Simulation summary

r2SCAN meta-GGA gives Ba2Ag3Ga4Sn (space group P-4m2, #115) (remark: metallic, and in good metals electrons carry most of the heat) a Pugh's ductility index (B/G) of 2.25, a longitudinal sound velocity of 3.55 km/s, a transverse elastic wave velocity vt of 1.88 km/s, an average elastic wave velocity vm of 2.10 km/s, a TD of 217 K and an amorphous limit of the lattice thermal conductivity of 0.49 W/m·K.

r2SCAN meta-GGA gives Hf2PdCu (space group P4/mmm, #123) a Bader partial charge averaged over Hf sites of 1.43 e, a Bader partial charge averaged over Pd sites of -1.59 e and a Bader partial charge averaged over Cu sites of -1.27 e.

HSE06 hybrid DFT predicts that Mn3V(PO4)4 (space group Pm, #6) has a calculated minimum direct energy gap of 1.73 eV.

r2SCAN meta-GGA gives RbK2IF8 (space group I-4m2, #119) a VB1–VB2 splitting of 0.74 eV.

r2SCAN meta-GGA predicts that Cu2VO3(AsO4) (space group Cm, #8) has a d ln M/d ln V of 0.25 and a bulk modulus of 26.9 GPa.

r2SCAN+rVV10 gives LiBH4·H2O (space group P21/c) a mh* (DOS) of 17 m_0, a Nv at 300 K of 1.7e+21 per cm³ and a VB1–VB2 splitting of 0.00 eV.

r2SCAN+rVV10 gives PdTe2 (space group Pnma) an ε2 at 3 eV excluding the intraband (Drude) term of 9.5 and an ε2 at 5 eV excluding the intraband (Drude) term of 4.1.

r2SCAN+rVV10 gives Ba2RhN (space group P4/mmm) a R(450 nm) of 40 %, a R(550 nm) of 51 %, a R(633 nm) of 52 % and a R(650 nm) of 50 %.

r2SCAN meta-GGA predicts that HoAgS2 (space group P4_12_12, #92) (remark: 4f levels left out) has an energy above hull (E_hull) of 0.0 meV per atom and a ρ_calc of 6.26 g cm⁻³.

r2SCAN+rVV10 gives Tl3Np3TiS8 (space group R-3m, #166) a magnetization M of 0.80 μB per atom.

r2SCAN+rVV10 gives V2MoS6 (space group C2/m, #12) a Fermi-level DOS projected onto V 3d orbitals (per eV per V atom) of 0.52, a Fermi-level DOS projected onto Mo 4d orbitals (per eV per Mo atom) of 0.53 and a Fermi-level DOS projected onto S 3p orbitals (per eV per S atom) of 0.13.

r2SCAN meta-GGA predicts that Ta4ZnSi (space group P4/mcc, #124) has a Ta 5d PDOS per atom integrated over occupied states of 4.2, an occupied Ta 5d band center relative to the Fermi level of -2.19 eV, a Zn 3d PDOS per atom integrated over occupied states of 9.9, an occupied Zn 3d band center relative to the Fermi level of -7.45 eV, a Si 3p PDOS per atom integrated over occupied states of 3.0 and an occupied Si 3p band center relative to the Fermi level of -4.36 eV.